formula & symmetry & system & functional & remark & result & experiment \\
\hline
rhombohedral germanium carbide(112̄0) surface & R3̄m & thickness t = 6.5 Å & HSEsol & - & workfunction 5.15 eV & - \\
hexagonal tungsten disulphide & P6₃/mmc & free-standing 2D crystal, 3 ML & LDA & - & cleavage energy E_cl 0.34 J/m^2 & - \\
orthorhombic Cu₂NiCo₂(0 0 1) surface & Immm & thickness t = 12.4 Å & PBEsol & - & net magnetization 0.79 μB/atom & - \\
Al₂BN₃ & - & free-standing 2D crystal & PBE & - & electron affinity χ 1.60 eV & - \\
BaZrPI & R3m & (11-20) surface, 4.1 Å film & PBE & doubtful: it includes the strain energy of another functional's geometry & surface energy σ 0.53 J/m^2 & - \\
hexagonal delafossite CuScO₂(112̄0) surface & - & thickness t = 6.5 Å & PBE & - & electron affinity χ 2.18 eV & - \\
monoclinic Al₂B₃P₅ & Cm & - & PET-MAD-S 1.6+D3(BJ) (machine-learned potential) & - & average volume per atom 14.5 Å³/atom & - \\
Ta2Mo2CN3 & P3m1 & neutral Mo vacancy (site 1 of 2), 32-atom cell & PBEsol & - & mean radial shift ⟨Δr⟩ of the defect's first neighbours (negative if inward) 0.083 angstrom; maximum change in position of a host atom 0.177 angstrom & - \\
InGaP2 & P3m1 & (11-20) surface, 8.0 Å film & PBEsol & - & average nearest-neighbor distance 2.377 angstrom; z_max − z_min of the slab's atomic positions 6.671 angstrom; shortest interatomic contact 2.301 angstrom & - \\
rhombohedral ZrHf & R3̄m & - & r²SCAN & - & DOS near E_F (about ±0.4 eV) 1.398 states/eV per atom & - \\
zinc-blende GaSb & F-43m & - & PBE & - & average volume per atom 30.3 Å³/atom & - \\
hexagonal tungsten mononitride & P6₃mc & - & optB86b-vdW & - & DOS near E_F (about ±0.4 eV) 0.683 states/eV per atom & - \\
PbO & Pmn21 & sheet, 3 layers & rev-vdW-DF2 & - & ionization energy 4.78 eV & - \\
monoclinic CdZnHg₃SeTe₄ & Cm & - & r²SCAN & - & mass per unit volume 6.949 g/cc; average nearest-neighbor distance 2.703 angstrom; a-axis length 23.47 angstrom; b 4.524 angstrom; lattice parameter c 6.401 angstrom; angle β between the conventional lattice vectors a and c 105.7 ° & - \\
monoclinic GaIn₃Se₄ & Cm & - & PBE+D3(BJ) & - & average volume per atom 28.1 Å³/atom & - \\
hexagonal Y₄SbAsS₃ & P6̄m2 & - & r²SCAN & - & average volume per atom 26.3 Å³/atom & - \\
half-Heusler PtScSb & F4̄3m & neutral scandium monovacancy (V_Sc), 24-atom simulation cell, with respect to the elemental phases & MS2 & doubtful: it includes the strain energy of another functional's geometry & E_form 4.19 eV & - \\
trigonal TaSi₃C₄ & P3m1 & - & LDA & - & DOS near E_F (about ±0.4 eV) 0.294 states/eV per atom & - \\
orthorhombic GaNaF₄ & Cmcm & - & HSE06@PBE & - & calculated band gap E_g 7.30 eV & - \\
rhombohedral AgLi₃PCl(112̄0) surface & R3m & thickness t = 10.6 Å & PBEsol & - & average nearest-neighbor distance 2.394 angstrom; z_max − z_min of the slab's atomic positions 9.892 angstrom; shortest interatomic contact 2.318 angstrom & - \\
rhombohedral GaBP₂ & R3m & neutral phosphorus monovacancy (V_P) (next to 3 B and 1 Ga), supercell of 28 atoms & PBEsol & - & mean radial shift ⟨Δr⟩ of the defect's first neighbours (negative if inward) 0.165 angstrom; maximum change in position of a host atom 0.658 angstrom & - \\
BaBiO2Br & I4mm & (100) surface, 8.1 Å film & PBEsol & - & ionization energy 4.92 eV & - \\
trigonal HfSTe & P3m1 & free-standing 2D crystal, 2 ML & PBE+D3(BJ) & doubtful & workfunction 4.83 eV & - \\
rock salt lutetium monosulfide(1 1 0) surface & - & thickness t = 7.5 Å & PBE+D3(BJ) & - & workfunction 3.16 eV & - \\
trigonal Zn₂MgO₃ & P3̄m1 & aluminum-on-magnesium substitution (Al_Mg), in-plane biaxial strain of +3%, (0001) orientation (pseudocubic {111}), 1-in-4 substitution & MACE-MPA-0 (machine-learned potential) & - & substitution energy 0.59 eV & - \\
rutile vanadium(IV) oxide & - & - & LDA & - & DOS near E_F (about ±0.2 eV) 0.565 states/eV per atom; spin polarisation near the Fermi level 65.55 %; maximum site-projected spin moment 0.931 Bohr magnetons & - \\
W3GeSi5 & Fmm2 & In substituting for Si (next to 3 Ge, 2 Si and 5 W), 1 in 15 & PBE & - & DOS near E_F (about ±0.4 eV) 0.188 states/eV per atom & - \\
tetragonal HfCo₂Si₂(1 0 0) surface & I4/mmm & thickness t = 7.4 Å & PBE & - & DOS near E_F (about ±0.2 eV) 0.944 states/eV per atom & - \\
α-elemental tin(1 1 1) surface & - & 7.5 Å film with H-terminated surfaces & PBEsol & - & surface energy referenced to the bulk and molecular H₂ 0.380 J/m^2 & - \\
ullmannite-type PdSbS & P213 & (001) surface, 12.5 Å film & PET-OMat-S (machine-learned potential) & - & surface energy σ 0.39 J/m^2 & - \\
Sr2ZrSnO6 & P4/mbm & (100) surface, 5.8 Å film & rigid-ion Morse (force field) & - & surface energy σ 1.60 J/m^2 & - \\
Ga4AlSb5 & R3m & (11-20) surface, 6.5 Å film & PBE+D3 & - & calculated band gap E_g 0.00 eV & Al0.2Ga0.8Sb (alloy, F-43m): band gap 0.94 eV (300 K, cast ingot, p-type 8.6e17 to 2.8e18 cm-3, optical) \\